Crystal  Space group  System  Theory  Remark  Result
HfTi2NbN4  #99  Sn on the Ti site (site 1 of 2), 1 in every 8 substituted  HSE06 hybrid DFT  doubtful: it includes the strain energy of another functional's geometry  substitutional energy 6.9 eV
Zr2In  Cmcm  -  r2SCAN meta-GGA  -  elastic Debye temperature θ_D 311.9 K
BaNi2SnSb (100) surface  #129  t_film = 4.5 Å  BEEF-vdW  -  calculated E_g 0.0 eV
Ni5Ga2Si  #139  neutral antisite Si on the Ni sublattice (next to 8 Ni and 4 Si), 32-atom simulation cell  DFT (PBEsol)  doubtful: the average over energy may be far from the value at the Fermi level itself, and can even change the other way  density of states within about 0.4 eV of the Fermi energy 0.526 states/eV per atom
HgTlCl (100) surface  #129  t_film = 4.4 Å  WC  -  conduction band minimum below the vacuum level 3.1 eV
Mo4GaSe8  #119  S on the Se site (3-fold site), 1 in every 16 substituted  BEEF-vdW  doubtful: the cells may differ in a second way, such as a distortion that only some of them made, so their differences needn't come from the stated change  density of states within about 0.4 eV of the Fermi energy 0.405 states/eV per atom; spin polarisation in the vicinity of the Fermi level -8.80 %; M_tot per cell 1.97 μB; highest spin magnetic moment among all atomic sites 0.240 μB
BaSr5ZrO8  #71  -  HSE06 hybrid DFT  -  average volume per atom 18 Å³ per atom
Ti4Pt4AlInSb2  #82  -  r2SCAN meta-GGA  doubtful  conduction-band effective mass 0.71 mₑ
MgBi4O8  #2  neutral vacancy on the Bi sublattice (site 2 of 3), 26-atom simulation cell, with respect to the elemental phases  PET-OMat-S (machine-learned potential)  -  defect formation enthalpy ΔH_f 5.6 eV
IrPd3Ge2Si2  #6  -  HSE12s  -  density of states within about 0.4 eV of the Fermi energy 0.198 states/eV per atom
Pt3Cu  P4/mmm  -  r2SCAN+SOC  -  density of states within about 0.2 eV of the Fermi energy 1.220 states/eV per atom; ⟨v_F⟩ 3.273 10⁵ m/s
B2 WMo  -  Nb on the W site, 1 in every 16 substituted  HSE06 hybrid DFT  -  density of states within about 0.4 eV of the Fermi energy 0.367 states/eV per atom